First-principles data

With DFT (PBE), we obtain for cubic AuMgPbY (#216) (+2% biaxial strain in the (001) plane) a lowest ω_opt(Γ) (< 0 if imaginary) of 53.44 1/cm.
Calculations on rhombohedral Co2MnNi2 (#166) with PET-OMat-S (machine-learned potential) yield a second-order elastic constant C44 of 85.07 GPa, a polycrystalline Poisson's ratio ν (Hill average) of 0.202, a polycrystalline longitudinal sound velocity of 5.440 km/s, a speed of sound (shear waves, polycrystal) of 3.324 km/s and a θ_D from elastic constants of 493.6 K.
With GFN1-xTB (tight binding), we obtain for tetragonal ordered Sn0.125Ge0.125Si0.75 (#111) (at 0.5 GPa) a lowest ω_opt(Γ) (< 0 if imaginary) of 59.76 1/cm.
With mBJ, we obtain for LuNbO4 (P-4m2) (at 16 GPa) (remark: doubtful) a direction-averaged hole mass m_h (harmonic mean) of 2.679 mₑ.